IrSiTe (space group P2_1/c, #14), holes in the valence band
functional: r2SCAN with spin–orbit coupling
remark: The undoped crystal's own electrons and holes change the coefficient by 10 μV/K or more up to 10¹⁸ per cm³ at 900 K, and the second set's often at heavier doping and lower temperature too. Those values hang on the gap, and on giving electrons and holes the same relaxation time. r2SCAN usually makes a gap too narrow. HSE06 gives these bands a gap of 1.51 eV
Seebeck coefficient at 300 K (doping 1e+18 per cm³): 519 μV/K
Seebeck coefficient at 300 K (doping 1e+19 per cm³): 327 μV/K
Seebeck coefficient at 300 K (doping 1e+20 per cm³): 175 μV/K
Seebeck coefficient at 300 K (doping 1e+21 per cm³): 70 μV/K

CsI2Br (space group Pnma, #62)
functional: r2SCAN+rVV10
rms displacement at 298 K (Cs, a): 0.190 Å
rms displacement at 298 K (Cs, b): 0.173 Å
rms displacement at 298 K (Cs, c): 0.211 Å
rms displacement at 298 K (I, a): 0.187 Å
rms displacement at 298 K (I, b): 0.174 Å
rms displacement at 298 K (I, c): 0.183 Å

BaRu6O12 (space group P4/n, #85)
functional: r2SCAN
rms displacement along one axis at 0 K (Ba): 0.041 Å
rms displacement along one axis at 0 K (Ru): 0.030 Å
rms displacement along one axis at 0 K (O): 0.052 Å

Ba2NiRuO6 (space group R-3m, #166)
functional: r2SCAN+U
net moment: 0.4 μB per atom

ScSb3S6 (space group P2_1/m, #11), holes in the valence band
functional: r2SCAN with spin–orbit coupling
remark: The undoped crystal's own electrons and holes change the coefficient by 10 μV/K or more up to 10¹⁸ per cm³ at 900 K, and the second set's often at heavier doping and lower temperature too. Those values hang on the gap, and on giving electrons and holes the same relaxation time. r2SCAN usually makes a gap too narrow. HSE06 gives these bands a gap of 1.38 eV
highest power factor over relaxation time (300 K): 5.2 ×10¹⁰ W/(m K² s)
highest power factor over relaxation time (600 K): 9.9 ×10¹⁰ W/(m K² s)
highest power factor over relaxation time (900 K): 13 ×10¹⁰ W/(m K² s)

BaSrMnO4 (space group I4mm)
functional: HSE06
electronic permittivity: 5.23
refractive index: 2.29
birefringence: 0.123
reflectance below the gap: 0.153
electronic polarisability: 13.5 Å³ per formula unit

La3AgGeS7 (space group P6_3, #173), temp. 300 K
functional: r2SCAN
cubic forces at classical thermal displacements percent of harmonic: 18
four phonon percent of heat carrying phonons scattering: 8
tunnelling percent of conductivity: 9

Hg3ZnS4 (space group P-43m, #215)
functional: r2SCAN+rVV10
energy of formation: -0.4 eV per atom